Calculated properties

rock-salt MgO with 2 Zr for Mg and 4 Li for Mg in 16 formula units (lowest arrangement found, stress-free, space group C2/m) was studied in r²SCAN+rVV10 (remark: not checked against measurements), where its effective coordination number of Mg equals 5.8, its largest displacement of Mg from its ideal site equals 0.10 Å, its mean bond length of Zr equals 2.082 Å, its shortest bond of Zr equals 2.013 Å, its effective coordination number of Zr equals 5.7 and its largest displacement of Zr from its ideal site equals 0.19 Å.